DFT results

[r2SCAN+SOC] trigonal Zr6RuTe2 [P31m], Te_i^× center, simulation box of 27 atoms: DOS within ~0.4 eV of EF = 0.669 states/eV per atom
[r²SCAN] monoclinic Cu2HgSnSe3Te [Cm], Sn_Hg^× center, simulation box of 32 atoms: DOS within ~0.4 eV of EF = 0.115 states/eV per atom
[HSE06] tetragonal TiCu2Ge [P4/mmm], O_i^× center, simulation box of 32 atoms: DOS within ~0.4 eV of EF = 0.293 states/eV per atom
[r²SCAN] cubic Hf3Zn3N [Fd-3m], Ga_Zn center (12-fold site), 1 in every 12 substituted: DOS within ~0.4 eV of EF = 0.541 states/eV per atom
[r²SCAN] tetragonal TiNbMoGa [P4mm], Pb_Ga center, 1 in every 8 substituted: DOS within ~0.4 eV of EF = 0.484 states/eV per atom
[r2SCAN+D3(BJ)] 2H-NbS2 [P6_3/mmc], Re_Nb center, doped with 25% rhenium: DOS within ~0.4 eV of EF = 0.616 states/eV per atom
[PBEsol] tetragonal ZrIn2Ga [P4/mmm], Ta_Zr center, 1 in every 8 substituted: DOS within ~0.4 eV of EF = 0.428 states/eV per atom
[HSE12s] tetragonal Ta2Si [I4/mcm]: DOS within ~0.4 eV of EF = 0.451 states/eV per atom
[HSE06] tetragonal NiZnAs [P4/nmm]: DOS within ~0.4 eV of EF = 0.288 states/eV per atom
[r2SCAN+rVV10] IrNi3Si2 [Pmc21], Cu substituting for Ni (next to 8 Ni and 5 Si), 1 in 12: DOS within ~0.4 eV of EF = 0.263 states/eV per atom
[r²SCAN] monoclinic Fe2Pd8Pt [C2/m]: DOS within ~0.4 eV of EF = 0.762 states/eV per atom, spin polarization near the Fermi level = -37.48 %, max. atomic spin moment ms = 3.486 μ_B
[r²SCAN] Mo3VS3Se5 [P3m1], Sb substituting for Se (site 4 of 5), 1 in 15: DOS within ~0.4 eV of EF = 0.292 states/eV per atom, max. atomic spin moment ms = 1.002 μ_B
[PBEsol] tetragonal Pd2NiAu [P4/mmm]: DOS within ~0.4 eV of EF = 1.131 states/eV per atom, max. atomic spin moment ms = 0.848 μ_B
[SG4] rhombohedral La4Ni3Pb4 [R3], Ni_La^× center (7-fold site), simulation box of 33 atoms: DOS within ~0.4 eV of EF = 0.756 states/eV per atom
[r²SCAN] orthorhombic Zr5TiZn6 [Cmmm], V_Zr^× center (site 3 of 3), simulation box of 36 atoms: DOS within ~0.4 eV of EF = 0.682 states/eV per atom
[r2SCAN+rVV10] rhombohedral La2Ir3Ga [R-3m], V_La^× center, simulation box of 24 atoms: DOS within ~0.4 eV of EF = 0.523 states/eV per atom
[HSE06] Ti2GaN [P63/mmc], Nb substituting for Ti, 1 in 16: DOS within ~0.4 eV of EF = 0.310 states/eV per atom
[HSE06] SrLaAg10 [Pmmm]: DOS within ~0.4 eV of EF = 0.420 states/eV per atom
[PBEsol] Fe2P-type Pt2Ge [P-62m], Mg_Ge center (site 1 of 2), doped with 11.1% magnesium: DOS within ~0.4 eV of EF = 0.331 states/eV per atom
[r²SCAN] monoclinic Co6Si3Ge [Cm]: DOS within ~0.4 eV of EF = 0.428 states/eV per atom, energy of mixing ΔE_mix (reference states: Co3Si2 and Co3Ge2, both in space group P-3m1) = 9.756 meV/atom
[r²SCAN] monoclinic Mg2Y3Au3In [Cm]: DOS within ~0.4 eV of EF = 0.621 states/eV per atom
[optPBE-vdW] cubic Zr3Al2O [P4_132]: DOS within ~0.4 eV of EF = 0.515 states/eV per atom
[r²SCAN] monoclinic NbW3Se6Te2 [Pm], V_W^× center (site 3 of 3), simulation box of 24 atoms (remark: doubtful: the cells may differ in a second way, such as a distortion that only some of them made, so their differences needn't come from the stated change): DOS within ~0.4 eV of EF = 0.407 states/eV per atom
[AM05] cubic Cs2KNiF6 [Fm-3m], Rb_Cs center, 1 in every 8 substituted: DOS within ~0.4 eV of EF = 0.342 states/eV per atom, spin polarization near the Fermi level = 63.03 %, total spin magnetic moment of the cell = 4.016 μ_B, max. atomic spin moment ms = 0.774 μ_B